First-principles data

GePb4Te5 (C2/m), Va_Te^{0} center (site 2 of 3), 30-atom host supercell, chemical potentials taken from the elemental phases / PBEsol / formation enthalpy: 2.03 eV
Ga7AlSb8 (Pmm2), neutral Ga vacancy (site 2 of 5), 32-atom cell, from the pure elements / PET-OMat-S (machine-learned potential) / formation enthalpy: 1.95 eV